Formula & Space group & Case & Functional & Remark & Result \\
\hline
α-quartz SiO₂ & - & boron on the silicon site, N↑ − N↓ equivalent to 1 μB at q = 0 and 0 μB at q = -1 & DD-r²SCAN & one vibration describes it poorly; the carrier changes its orbital on the way; such barriers missed their lab check, and real ones can be far lower & electron capture barrier from Marcus theory (initial charge state 0) 2.15 eV; nonradiative hole capture barrier in the Marcus approximation, charge state -1 before capture 0.25 eV \\
β-Si3N4 & P63/m & Os on Si's site, net spin 2 μB at charge -4 and 1 μB at charge -5, in a metastable form at charge -4 & HISS & one charge is never the lowest (negative U); an unsure charge correction; such barriers missed their lab check, and real ones can be far lower & electron capture barrier from Marcus theory (initial charge state -4) 0.36 eV \\